DFT (LDA) run on rock salt TiN (space group Fm-3m, cubic) finished: near-Fermi-level density of states (DOS, window half-width ≈ 0.2 eV) = 0.393 states/eV per atom, average electron speed at the Fermi level = 7.445 10⁵ m/s, Hill-averaged shear modulus G_H = 212.4 GPa, VRH Young's modulus = 520.4 GPa, elastic stiffness constant C11 = 688.9 GPa, elastic stiffness constant C12 = 128.9 GPa [experiment: shear modulus 173 GPa (Brillouin scattering), Young's modulus 450 GPa (298 K), C11 631 GPa (cubic), C12 165 GPa (cubic)]